Computed values

crystal	symmetry	functional	remark	result
Ga₂Lu₉Zn	Cmmm	SevenNet-0 (machine-learned potential)	doubtful: it relaxed to a cell whose proportions differ from the given one's by over 8%	arithmetic mean of the Voigt and Reuss shear moduli 8.06 GPa; isotropic Young's modulus in the Voigt–Reuss–Hill (VRH) scheme 23.09 GPa; Poisson's ratio (Voigt–Reuss–Hill average) 0.432; longitudinal sound speed in the polycrystalline material 2.656 km s⁻¹; transverse elastic wave velocity in the polycrystal 0.916 km s⁻¹; Debye characteristic temperature from elastic data 105.2 K
Fe2NiPd	P4/mmm	r²SCAN+SOC	-	DOS within ~0.2 eV of EF 0.573 states/eV per atom; maximum spin magnetic moment on a single atom 3.025 μ_B; largest single-atom μ_orb (magnitude) 0.049 μ_B
Al₈CaY₃	R3m	TASK	-	DOS within ~0.4 eV of EF 0.447 states/eV per atom
La₂Ni₁₇	R3̄m	PBEsol	without LO-TO splitting	highest-frequency Γ mode without LO–TO splitting 338 cm⁻¹